| Formula | Symmetry | System | Functional | Remark | Result |
|---|---|---|---|---|---|
| baddeleyite-type hafnium dioxide | - | Mo interstitial defect, net magnetization 1 μB (q = -3), 0 μB (q = -4) | HISS | one charge is never the lowest (negative U); such values missed their lab check | E(q = -3, Req of q = -4) − E(q = -3, Req of q = -3) 1.04 eV; mean number of phonons emitted (Huang–Rhys factor) on relaxing in charge state -3 from the charge -4 geometry 46; effective phonon energy at charge -3, -3/-4 configuration coordinate 18 meV; E(q = -4, Req of q = -3) − E(q = -4, Req of q = -4) 1.11 eV; mean number of phonons emitted (Huang–Rhys factor) on relaxing in charge state -4 from the charge -3 geometry 51; effective phonon energy at charge -4, -3/-4 configuration coordinate 18 meV |
| indium monophosphide (InP) | - | Zr-for-In substitution, growth conditions chosen to minimise the dopant's formation energy, chemical potentials of -2.97 eV (Zr) and -0.51 eV (In) referenced to the elements | r²SCAN+rVV10 with HSE06 band edges + a polaron self-interaction correction | not checked against measurements | formation energy at the VBM for charge state 0 2.44 eV |
| amorphous SiO₂ surface with OH at an areal density of 4.1 nm⁻² | - | C atom (in a molecule with no bond to the surface; bonded to 4 C) of intact adsorbed tBuCOOH, adsorbed at a surface density of 0.69 × 10¹⁴ per cm² | HSE06 ΔSCF on r²SCAN+rVV10 geometries | not checked against measurements; one small patch, and a learned potential made the glass; the surface is metastable, as it has a lower form | core-level C 1s binding-energy shift (relative to C bonded to 4 C in gaseous tBuCOOH) -0.34 eV |
| bare Cu(111) vs. methylated a-SiO₂ as a SiOCH model (2.8 nm⁻² Si-CH₃, 1.4 nm⁻² OH) | - | initial uptake of HfCl4 after the inhibitor acetic acid (100 Pa; a layer with a one-molecule gap in each cell wherever it stays, which leaves SiOCH with none), precursor supplied at 10 Pa | transition-state theory on optB88-vdW//r²SCAN+rVV10 (no better than guessing on published processes) | r2SCAN+rVV10 missed its lab check on sticking probabilities; first steps on ideal surfaces, not a film's selectivity; one patch of a glass that a learned potential made; the slab may have a lower form; this approach missed its lab check on selectivity; uptake on Cu(111) is rough | orders of magnitude by which uptake on Cu(111) is faster than on SiOCH at 150 °C 0.1; orders of magnitude by which uptake on Cu(111) is faster than on SiOCH at 250 °C 0.6 |
| bulk CdF2 | Fm-3m | etch reaction CdF2(s) + 2 Hhfac(g) → Cd(hfac)2(g) + 2 HF(g) | HSE06-D3(BJ)//r²SCAN+rVV10 | only r2SCAN+rVV10 has a lab check's verdict | overall reaction energy, normalized per atom removed 1.78 eV |
| Si₃N₄ on polar-face Al₀.₂₅Ga₀.₇₅N | - | N atom (bonded to 3 Si at 1.65 to 1.76 Å; 3.0 Å from the defect's centre; 5.5 Å into the amorphous Si3N4 from the interface at the metal face (0001) of Al0.25Ga0.75N) at an N vacancy (charge +1; 3.4 Å into the amorphous Si3N4 from the interface at the metal face (0001) of Al0.25Ga0.75N) in a stack | r²SCAN ΔSCF on HSE06 geometries | atoms' shifts narrowly missed their lab check; one small model of the interface | defect-induced shift in the N 1s binding energy of the same atom 0.06 eV |
| amorphous 1:3:6 indium-gallium-zinc oxide | - | Zn atom (neighbours O at 1.90, 1.93 and 2.08 Å; H at 1.68 Å; nearest metal Ga at 3.05 Å; 1.68 Å from the defect) at an O vacancy holding one H (charge -1; as H on metal; the missing O was bonded to 2 Ga and 2 Zn; nearest metals Ga at 1.3 Å, Zn at 1.8 Å, Zn at 2.0 Å, Zn at 3.1 Å and Ga at 3.6 Å) | LAK on r²SCAN geometries | such values missed their lab check; a learned potential made the glass; metals trap two of the electrons, and in HSE06 such forms are almost never as stable as charge +1; includes a lasting rearrangement of the glass | C_Q(⁶⁷Zn) -17.4 MHz; quadrupole asymmetry parameter η 0.48 |
| near-interfacial V_O in an amorphous Al₂O₃/InGaZn₄O₇ bilayer, both layers amorphous | - | 6.4 Å into the amorphous InGaZn4O7 from interface 1, total charge 0, reaction: the O vacancy + H2 → 2 H on its cations | RPBE | one path at one site in one model; not checked against measurements | EIS − E(site⁰) − E(H₂, gas) 0.78 eV; saddle-point energy relative to the neutral site and H₂ at infinite separation 1.69 eV; final-state energy relative to the isolated neutral site and gas-phase H₂ 0.64 eV |